Calculated properties

With r²SCAN, we obtain for a complex of a B dopant on a Ga site and an As dopant on a N site in wurtzite gallium nitride (net charge +2 e) (remark: such values missed their lab check, which had only other elements) a Ga 2p XPS binding energy shift from the pristine host (initial-state approximation, one atom 2.9 Å away from the defect center) of 1.22 eV, an initial-state Ga 2p core-level binding energy shift relative to the pristine crystal, averaged over 2 atoms at 3.0 Å from the defect center (lower value of 2 inequivalent site types at that distance) of 0.82 eV, an initial-state Ga 2p core-level binding energy shift relative to the pristine crystal for an atom 3.0 Å from the defect center (higher value of 2 inequivalent site types at that distance) of 0.99 eV, an initial-state E$_B$(defective) − E$_B$(pristine) for Ga 2p, averaged over 2 atoms 3.1 Å from the defect center of 1.00 eV, an initial-state Ga 2p ΔBE referenced to the defect-free host (1 atom, distance to defect center 3.2 Å, algebraic minimum over 2 nonequivalent sites at that distance) of 0.79 eV and an initial-state Ga 2p core-level binding energy shift relative to the pristine crystal for an atom 3.2 Å from the defect center (higher value of 2 inequivalent site types at that distance) of 0.85 eV. With r²SCAN, we obtain for a complex of a P vacancy and a Mg dopant on a Ga site in 3C-gallium phosphide (net charge 0 e) (remark: such values missed their lab check, which had only other elements; one k-point can split like atoms by about 0.3 eV) an initial-state E$_B$(defective) − E$_B$(pristine) for Ga 2p, averaged over 2 atoms 2.6 Å from the defect center of 0.59 eV, an initial-state P 2p ΔBE referenced to the defect-free host (1 atom, distance to defect center 3.1 Å, algebraic minimum over 2 nonequivalent sites at that distance) of -0.64 eV, a phosphorus 2p initial-state chemical shift in binding energy, referenced to the perfect lattice and averaged over the 2 atoms in the higher-valued of 2 distinct sets lying 3.1 Å from the centre of the defect of -0.54 eV, a Ga 2p XPS binding energy shift from the pristine host (initial-state approximation, one atom 3.1 Å away from the defect center) of 0.82 eV, an initial-state P 2p core-level binding energy shift relative to the pristine crystal, averaged over 2 atoms at 3.9 Å from the defect center (lower value of 2 inequivalent site types at that distance) of 0.01 eV and a phosphorus 2p initial-state chemical shift in binding energy, referenced to the perfect lattice and averaged over the 2 atoms in the higher-valued of 2 distinct sets lying 3.9 Å from the centre of the defect of 0.11 eV. With r²SCAN, we obtain for O on As's site next to Zn on Ga's site in zinc-blende GaAs (F-43m) (charge 0) (remark: such values missed their lab check, which had only other elements; one k-point can split like atoms by about 0.3 eV) an initial-state E$_B$(defective) − E$_B$(pristine) for Ga 2p, averaged over 3 atoms 2.8 Å from the defect center of 0.62 eV, an initial-state E$_B$(defective) − E$_B$(pristine) for Ga 2p, averaged over 2 atoms 4.2 Å from the defect center of -0.09 eV and an initial-state E$_B$(defective) − E$_B$(pristine) for Ga 2p, averaged over 3 atoms 5.1 Å from the defect center of -0.08 eV.